Computed values

| Crystal | Space group | System | Method | Mean transverse strain [%] |
|---|---|---|---|---|
| tetragonal Al2AsP | #115 | -3% uniaxial strain along [001] | LDA | 1.047 |
| BaK2S2 | P-3m1 | -0.5% uniaxial strain along [11-20] | PBEsol | 0.173 |
| tetragonal PbSnTe2 | #123 | +2.4% uniaxial strain along [001] | r²SCAN | -0.110 |
| Al2NP | R3m | +1% uniaxial strain along [1-100] | PBEsol | -0.279 |
| tetragonal LiLaBi2 | #129 | -0.75% uniaxial strain along [110] | r²SCAN | 0.246 |
| trigonal TiVCl6 | #162 | -1.6% uniaxial strain along [0001] | PBE+D3(BJ) | 0.258 |
| trigonal Fe8PtNi3 | #164 | -0.75% uniaxial strain along [0001] | PBEsol | 0.210 |
| Na2Nb3S6 | R32 | +2% uniaxial strain along [0001] | PBEsol | -0.282 |
| C40 TaSi2 | P6422 | +1.5% uniaxial strain along [1-100] | r²SCAN | -0.226 |
| trigonal In3Ga4AlSe8 | #156 | -1% uniaxial strain along [1-100] | PBE+D3(BJ) | 0.248 |
| tetragonal TiTaRu2 | #123 | -1% uniaxial strain along [001] | PBE | 0.478 |
| tetragonal TaAl | #123 | +2% uniaxial strain along [001] | PBEsol | -0.511 |